| formula | case | method | remark | abs. face-to-face vacuum-level offset [eV] |
|---|---|---|---|---|
| M-phase (P21/c) HfO2 (100) film with 6 layers of metal ions and vacuum on both sides | NH substituted for O on both faces, 1 per face per 27 Å² cell | LDA on r2SCAN+rVV10 geometries | not checked against measurements; sensitive to the arrangement of H | 0.00 |
| slab model of the orthorhombic Pbcn ZrO2 (101) surface (free-standing, 8 cation layers) | 2 adsorbed H2O per face per 41 Å² surface unit cell, indices based on a 5.0 × 5.6 × 5.2 Å unit cell | PBEsol on r2SCAN+rVV10 geometries | not checked against measurements; the Pbcn crystal isn't quite a minimum; it may have no barrier to the lower form; sensitive to the arrangement of H; only metastable | 0.00 |